In the lab, GeAs (C2/m) shows a density of 5.37 g/cm³ (SiAs type, directly measured density).
Task: estimate the vdW-DF-cx result for GeAs (C2/m, #12).
Answer: density 5.39 g/cm3 and decomposition energy ΔE$_d$ (compound minus competing phases) -11 meV atom⁻¹

Task: estimate the r2SCAN+D4 result for As$_3$Se$_4$ (R$\bar{3}$m, #166).
Answer: density 5.62 g/cm3, decomposition energy ΔE$_d$ (compound minus competing phases) 141 meV atom⁻¹ and DOS at E$_F$ 0.44 per eV per atom

Task: estimate the r2SCAN result for CoSi$_3$P$_3$ (P2$_1$, #4).
Answer: density 3.65 g/cm3, decomposition energy ΔE$_d$ (compound minus competing phases) -6 meV atom⁻¹ and cohesive energy of the solid 4.45 eV atom⁻¹

Task: estimate the r2SCAN result for Ta$_2$TeS$_3$ (Imm2, #44).
Answer: density 7.04 g/cm3, decomposition energy ΔE$_d$ (compound minus competing phases) 46 meV atom⁻¹, cohesive energy of the solid 5.50 eV atom⁻¹ and DOS at E$_F$ 0.40 per eV per atom